DFT results

compound; symmetry; case; functional; result
scandium aluminate perovskite; Pnma, #62; K in an interstitial position; the study of a defect (r²SCAN, against HSE06's band edges, with one trapped carrier's self-interaction removed); defect formation energy at mid-gap under the most favorable growth conditions 9.60 eV
Li5Ag3Be4F16·4H2O; P1, #1; -; r2SCAN meta-GGA; magnetic moment 0.00 Bohr magnetons per atom
titanium tritelluride; P2_1/m, #11; -; vdW-DF-cx; magnetic moment 0.00 Bohr magnetons per atom
GaSiHS; Pnma; -; r2SCAN meta-GGA; "ρ 2.97 g cm⁻³; formation energy ΔE_cp relative to the most competing phases 34 meV/atom; energy of cohesion 3.56 eV atom⁻¹"
Ba2VI6; P2_1/c, #14; -; r²SCAN+U+rVV10; "ρ 5.10 g cm⁻³; formation energy ΔE_cp relative to the most competing phases 7 meV/atom"
Cs2Sn2S3; P6_3/mmc, #194; -; r²SCAN+rVV10; enthalpy of formation -0.94 eV atom⁻¹
AlB2-type ThAl2; -; (10-11) slab; r2SCAN meta-GGA; work function 3.99 eV
YScCu2; Fm-3m, #225; -; r2SCAN meta-GGA; "√⟨v_F²⟩ 5.53 10⁵ m/s; a-axis plasma energy ħω_p 4.93 eV; b-axis plasma energy ħω_p 4.93 eV; plasma frequency ω_p along c 4.93 eV"